Calculated properties

crystal & system & theory & remark & result \\
\hline
SiF2 adsorbed on amorphous SiO2 with 4.1 OH per nm² & coverage 0.69 per nm², intact & r²SCAN+rVV10 & one small patch, and a learned potential made the glass; the surface is metastable, as it has a lower form; at best metastable, as a reacted form is lower in r2SCAN+rVV10 & shortest bond from adsorbate Si to surface O 2.02 angstrom; shortest hydrogen bond donated by surface O-H groups, H···F distance 1.87 angstrom; largest Si-F bond length change upon adsorption 0.077 angstrom \\
SiH3 adsorbed on bare anatase TiO2(101) & coverage 0.86 per nm², intact & r²SCAN+rVV10 & a self-trapped state could be lower; the gap nearly closes, so it's sensitive to the cell and method & shortest bond from adsorbate Si to surface O 1.66 angstrom; largest Si-H bond length change upon adsorption 0.003 angstrom \\